{"compound": "P4/mmm FePd(001) on P-4m2 InGaAs2(001) [zincblende (100)]", "method": "r2SCAN+rVV10", "remark": "this method failed a lab check: work of separation", "ideal work of separation [J m-2]": 2.57}
{"compound": "F-43m InP(110) deposited on Pna2_1 CdP2(100)", "method": "r2SCAN+rVV10", "ideal work of separation [J m-2]": 0.558, "shortest film–substrate distance [Å]": 2.28, "interface dipole (ID) [eV]": 0.434}
{"compound": "I4/mmm Pt2Si(100) deposited on Fm-3m TiC(100)", "method": "r2SCAN+rVV10", "ideal work of separation [J m-2]": 2.53, "shortest film–substrate distance [Å]": 1.85, "contact potential difference V_CPD [eV]": 0.802}
{"compound": "I4/mmm TiAl3(101) on P-3m1 Ge2As2Te5(0001)", "method": "r2SCAN+rVV10", "remark": "this method failed a lab check: work of separation", "ideal work of separation [J m-2]": 1.35}
{"compound": "P-62m Pd2Si(0001) deposited on P6_3/mmc Be(0001)", "method": "r2SCAN+rVV10", "ideal work of separation [J m-2]": 3.08, "shortest film–substrate distance [Å]": 2.22, "contact potential difference V_CPD [eV]": -0.775}
{"compound": "Sb(0001) on TiO2-ended BaTiO3(001) (cubic perovskite structure)", "method": "r2SCAN+rVV10", "remark": "this method failed a lab check: a work of adhesion's change between two substrates", "ideal work of separation [J m-2]": 0.530, "work of adhesion W_ad (at most 2γ_metal) [J m-2]": 0.530}
{"compound": "R-3m AgScO2(01-12) on Fm-3m CaF2(111), fit 3", "method": "r2SCAN+rVV10", "ideal work of separation [J m-2]": 0.793, "shortest film–substrate distance [Å]": 2.15, "interface dipole (ID) [eV]": 0.212}
{"compound": "P-3m1 ZrS2(0001) deposited on P-3m1 Ag2BaS2(0001)", "method": "r2SCAN+rVV10", "ideal work of separation [J m-2]": 0.470, "shortest film–substrate distance [Å]": 2.76, "interface dipole (ID) [eV]": 0.181}
{"compound": "Fm-3m HgF2(111) deposited on Fd-3m Si(111)", "method": "r2SCAN+rVV10", "ideal work of separation [J m-2]": 2.83, "shortest film–substrate distance [Å]": 1.63, "interface dipole (ID) [eV]": 2.05}
{"compound": "R-3m Bi(0001) on P63/mmc Ru(0001)", "method": "r2SCAN+rVV10", "ideal work of separation [J m-2]": 1.70, "shortest film–substrate distance [Å]": 2.82, "contact potential difference V_CPD [eV]": -0.807}
{"compound": "double-layer TaTcTe4", "method": "r2SCAN+rVV10", "remark": "this method failed a lab check: work of separation", "W_sep [J m-2]": 0.353}
{"compound": "Fm-3m HfO2(111) on P21 Te2O5(10-1)", "method": "r2SCAN+rVV10", "ideal work of separation [J m-2]": 1.40, "shortest film–substrate distance [Å]": 1.90, "interface dipole (ID) [eV]": -0.496}
{"compound": "P6_3/mmc Ta3AlC2(0001) deposited on I-42d CuAlS2(101)", "method": "r2SCAN+rVV10", "remark": "this method failed a lab check: work of separation", "ideal work of separation [J m-2]": 2.53}
{"compound": "P-3m1 PtTe2(0001) on Pm-3m ThTe(111)", "method": "r2SCAN+rVV10", "ideal work of separation [J m-2]": 2.93, "shortest film–substrate distance [Å]": 2.80, "contact potential difference V_CPD [eV]": 1.71}
{"compound": "Fm-3m MgO(100) deposited on P-3m1 CaO2H2(0001)", "method": "r2SCAN+rVV10", "ideal work of separation [J m-2]": 0.741, "shortest film–substrate distance [Å]": 1.57, "interface dipole (ID) [eV]": 1.16}
{"compound": "Pm-3m MgAg(100) on C2/m Hf2Te(001)", "method": "r2SCAN+rVV10", "ideal work of separation [J m-2]": 1.28, "shortest film–substrate distance [Å]": 2.75, "contact potential difference V_CPD [eV]": 0.793}
{"compound": "P3_121 Te(10-10) deposited on F-43m CdSe(110)", "method": "r2SCAN+rVV10", "ideal work of separation [J m-2]": 0.428, "shortest film–substrate distance [Å]": 3.18, "interface dipole (ID) [eV]": -0.647}
{"compound": "Im-3m K(100) deposited on Cmce Ba2PdF6(100)", "method": "r2SCAN+rVV10", "remark": "this method failed a lab check: work of separation", "ideal work of separation [J m-2]": 2.39}
{"compound": "Immm V3B4(001) deposited on R-3m Ba3As2O8(0001)", "method": "r2SCAN+rVV10", "remark": "this method failed a lab check: work of separation", "ideal work of separation [J m-2]": 0.602}
{"compound": "Fm-3m Ir(111) deposited on Fm-3m K2SnCl6(111)", "method": "r2SCAN+rVV10", "remark": "this method failed a lab check: work of separation", "ideal work of separation [J m-2]": 0.398}
{"compound": "Fm-3m ScSb(100) on P63/mmc CuAlO2(10-10)", "method": "r2SCAN+rVV10", "remark": "this method failed a lab check: work of separation", "ideal work of separation [J m-2]": 0.567}
{"compound": "I4/mmm In(110) deposited on Fm-3m Pd(111)", "method": "r2SCAN+rVV10", "ideal work of separation [J m-2]": 3.15, "shortest film–substrate distance [Å]": 2.59, "contact potential difference V_CPD [eV]": -1.18}
{"compound": "P6_3mc GaN(10-10) deposited on C2/m AlNbO4(001)", "method": "r2SCAN+rVV10", "ideal work of separation [J m-2]": 1.24, "shortest film–substrate distance [Å]": 1.96, "interface dipole (ID) [eV]": 0.509}
{"compound": "CaF2(111) with a K(110) overlayer", "method": "r2SCAN+rVV10", "remark": "this method failed a lab check: a work of adhesion's change between two substrates", "ideal work of separation [J m-2]": 0.160, "work of adhesion W_ad (at most 2γ_metal) [J m-2]": 0.162, "equilibrium wetting angle θ_eq [deg]": 77.2}
{"compound": "Ti2N(111) with a Cr(110) overlayer", "method": "r2SCAN+rVV10", "ideal work of separation [J m-2]": 3.44, "work of adhesion W_ad (at most 2γ_metal) [J m-2]": 3.44, "equilibrium wetting angle θ_eq [deg]": 84.5, "interfacial distance [Å]": 2.02}
{"compound": "P63/mmc CrSb(0001) on Cmc21 Ag5SbS4(110)", "method": "r2SCAN+rVV10", "remark": "this method failed a lab check: work of separation", "ideal work of separation [J m-2]": 1.86}
{"compound": "Fm-3m ZrB12(100) on R-3m Sb2Te3(0001)", "method": "r2SCAN+rVV10", "remark": "this method failed a lab check: work of separation", "ideal work of separation [J m-2]": 0.837}
{"compound": "Pm-3n V3Sn(100) deposited on Pm-3m Ni3Ge(100)", "method": "r2SCAN+rVV10", "ideal work of separation [J m-2]": 5.00, "shortest film–substrate distance [Å]": 2.19, "contact potential difference V_CPD [eV]": -1.34}
{"compound": "Al-terminated Ta2AlC(0001) with a Sn(100) overlayer", "method": "r2SCAN+rVV10", "ideal work of separation [J m-2]": 1.83, "work of adhesion W_ad (at most 2γ_metal) [J m-2]": 1.19, "equilibrium wetting angle θ_eq [deg]": 0, "interfacial distance [Å]": 2.50}
{"compound": "C2/m MnPS3(001) deposited on 4H SiC(0001)A", "method": "r2SCAN+rVV10", "ideal work of separation [J m-2]": 1.37, "shortest film–substrate distance [Å]": 1.66, "interface dipole (ID) [eV]": -0.583}
{"compound": "P6/mmm YSi2(10-11) deposited on P6_3/mmc MoS2(0001)", "method": "r2SCAN+rVV10", "remark": "this method failed a lab check: work of separation", "ideal work of separation [J m-2]": 0.458}
{"compound": "Fm-3m Co(110) deposited on R-3m SrZrN2(10-14), fit 2", "method": "r2SCAN+rVV10", "remark": "this method failed a lab check: work of separation", "ideal work of separation [J m-2]": 2.73}